Calculated properties

Calculations on KLaV2O6 (C2) with r2SCAN+U yield a bulk elastic modulus of 176 GPa. With r2SCAN+U, we obtain for NiInO3 (Cmcm) a bulk elastic modulus of 179 GPa. Calculations on SrFe4O7 (P-31m) with r2SCAN+U yield a bulk elastic modulus of 136 GPa. Calculations on SrErCuFeO5 (P4mm) with r2SCAN+U yield a bulk elastic modulus of 132 GPa.